First-principles data

Q: What does mBJ give for InCd2AgSe4 [#8] (remark: doubtful)?
A: The orientationally averaged effective hole mass (harmonic average) is 0.518 mₑ.

Q: What does DFT (PBEsol) give for AuV2 [#12]?
A: The average DOS within approximately ±0.2 eV of the Fermi level is 0.986 states/eV per atom, the shear modulus (VRH average) is 62.35 GPa, the Hill-averaged Young's modulus is 168.7 GPa, the Poisson's ratio (Voigt–Reuss–Hill average) is 0.353, the aggregate compressional wave velocity V_P is 4.873 km s⁻¹ and the aggregate shear-wave velocity V_S is 2.322 km s⁻¹.

Q: What does DFT (PBEsol) give for β-cobalt metal (uniaxial ε_[001] = -3%, ε_⊥ = 0)?
A: The total magnetic moment per atom is 1.59 μB per atom.
In the lab, unstrained Co (fcc, Fm-3m) shows a saturation moment per atom of 1.7 μB (bulk phase value).

Task: estimate the DFT (r2SCAN) result for PbMgBa6O2 [#225] (+2% isotropic strain within the (001) plane).
Answer: density 5.215 g/cm³, ⟨d_NN⟩ 2.999 Å, shortest Ba–neighbor distance in the first coordination shell 2.715 Å, longest Ba bond length in the first coordination shell 2.823 Å and relative change in the (001) interplanar spacing -1.896 %